First-principles data

Hf₂ZrSe (Cmcm) was studied in r²SCAN, where its density equals 10.81 g/cm³, its mean distance to the nearest neighbour equals 2.766 Å, its lattice constant a equals 3.644 Å, its lattice constant b equals 10.26 Å, its lattice constant c equals 8.663 Å and its mean distance from Se to its 9 nearest neighbours equals 2.817 Å.